Crystal & Symmetry & Case & Method & Remark & Nearest-neighbor H–B distance [Å] & Nearest-neighbor H–As distance [Å] & Hydrogen–arsenic separation for the 2nd through 4th closest neighboring arsenic atoms [Å] \\
\hline
cubic BAs & F-43m & interstitial H, neutral, 1 unpaired electron & PBEsol & from a small supercell, whose images affect the defect strongly & 1.22 & 1.73 & 2.56 \\